Calculated properties

We ran r²SCAN+rVV10 on one NO molecule in glassy phosphosilicate network of composition Si32P4O74 with 0.125 P atoms per Si (remark: not checked against measurements; the glass is a bond-switching model; the search can miss sites where the gas takes an electron or reacts) and found that its barrier to permeation (highest point of the easiest path through the glass, relative to the free gas, median over 5 cells) is 0.54 eV, its barrier to permeation with zero-point energy (highest point of the easiest path through the glass, relative to the free gas, median over 5 cells) is 0.58 eV, its barrier to diffusion (highest point of the easiest path through the glass, relative to the lowest site, median over 5 cells) is 0.88 eV and its barrier to diffusion with zero-point energy (highest point of the easiest path through the glass, relative to the lowest site, median over 5 cells) is 0.90 eV.
We ran r²SCAN on r²SCAN+rVV10 geometries on one Ar atom in glassy AlN (at the bottleneck of one simulation cell, within a ring of 5 Al and 5 N, centered 1.68 Å from the nearest atom of the unperturbed glass, shortest contact Ar···N 2.36 Å) (remark: not checked against measurements; a learned potential made the glass; bonds of the glass change; a lower path may be missing) and found that its barrier to permeation (highest point of the easiest path through the glass, relative to the free gas) is 7.75 eV and its barrier to diffusion (highest point of the easiest path through the glass, relative to the lowest site) is 4.10 eV.
When one triplet O2 molecule in porous organosilica glass (SiCOH) with Me/Si = 2/3 (simulation cell: Si27C18O45H54) (diffusion bottleneck in a single cell, its center 2.66 Å from the closest atom of the guest-free glass, closest contact d(O–H) = 2.69 Å) is calculated with r²SCAN+rVV10 (remark: not checked against measurements; the glass is a bond-switching model; the search can miss sites where the gas takes an electron or reacts; the top is approximate, as no saddle converged), the barrier to permeation (highest point of the easiest path through the glass, relative to the free gas) is -0.11 eV, the barrier to diffusion (highest point of the easiest path through the glass, relative to the lowest site) is 0.13 eV and the zero-point correction to the barrier to permeation is 0.01 eV.
We ran rev-vdW-DF2 on r²SCAN+rVV10 geometries on one Ar atom in hydrogenated amorphous silicon (a-Si:H) containing 10% hydrogen (H12Si108 supercell) (at the diffusion bottleneck of one model cell, within a ring of 11 silicon atoms, centred 0.77 Å from the nearest atom of the undistorted glass, with a closest contact of 2.27 Å between Ar and H) (remark: not checked against measurements; a learned potential made the glass) and found that its barrier to permeation (highest point of the easiest path through the glass, relative to the free gas) is 2.87 eV and its barrier to diffusion (highest point of the easiest path through the glass, relative to the lowest site) is 2.33 eV.
We ran rev-vdW-DF2 on r²SCAN+rVV10 geometries on one Kr atom in Si28B6P4O75 glass (a borophosphosilicate with Si, B and P in the atomic proportions 14:3:2) (in the ring of 7 Si, 1 B, 3 P and 11 O atoms forming one cell's bottleneck, centered 2.3 Å from the closest atom of the undeformed glass, with a closest contact of 2.76 Å between Kr and O) (remark: not checked against measurements; the glass is a bond-switching model) and found that its barrier to permeation (highest point of the easiest path through the glass, relative to the free gas) is 1.10 eV and its barrier to diffusion (highest point of the easiest path through the glass, relative to the lowest site) is 1.28 eV.
We ran r²SCAN on r²SCAN+rVV10 geometries on one N2 molecule in amorphous organosilicate dielectric (SiCOH) averaging 0.33 methyl groups per silicon atom (simulated as Si30C10O55H30) (diffusion bottleneck in a single cell, its center 1.34 Å from the closest atom of the guest-free glass, closest contact d(N–H) = 2.47 Å) (remark: not checked against measurements; the glass is a bond-switching model) and found that its barrier to permeation (highest point of the easiest path through the glass, relative to the free gas) is 0.74 eV.
When one N2 molecule in amorphous Si42C10O64 cell representing H-free SiOC with 9 at.% C (at the bottleneck of one simulation cell, within a ring of 9 Si and 9 O, centered 2.44 Å from the nearest atom of the unperturbed glass, shortest contact N···O 2.56 Å) is calculated with r²SCAN on r²SCAN+rVV10 geometries (remark: not checked against measurements; the glass is a bond-switching model; for the intact gas, which may also react with the glass), the barrier to permeation (highest point of the easiest path through the glass, relative to the free gas) is 0.56 eV and the barrier to diffusion (highest point of the easiest path through the glass, relative to the lowest site) is 0.63 eV.
When one He atom in sp²-hybridized amorphous BN (at the bottleneck of one simulation cell, within a ring of 7 B and 7 N, centered 1.7 Å from the nearest atom of the unperturbed glass, shortest contact He···N 2.19 Å) is calculated with rev-vdW-DF2 on r²SCAN+rVV10 geometries (remark: not checked against measurements; the glass is a bond-switching model), the barrier to permeation (highest point of the easiest path through the glass, relative to the free gas) is 0.92 eV and the barrier to diffusion (highest point of the easiest path through the glass, relative to the lowest site) is 0.99 eV.